GeSSe (space group Cc); PET-OMAD-S (machine-learned potential) (remark: without LO-TO splitting); maximum zone-center phonon frequency (no LO-TO splitting) 373 cm-1
BiSbS3, ultrathin sheet; DFT (PBE) (remark: without LO-TO splitting); maximum zone-center phonon frequency (no LO-TO splitting) 268 cm-1